SiHI2 adsorbed on Ni/Si-terminated NiSi(111) precovered with 2.6 Si per nm², 1.16 nm² cell
functional: rev-vdW-DF2
shortest Si(adsorbate)–Si(surface) bond length: 2.35 angstrom
maximum I–Si bond distance in the adsorbate: 2.48 angstrom
length of the Si–H bond in the adsorbed state: 1.49 angstrom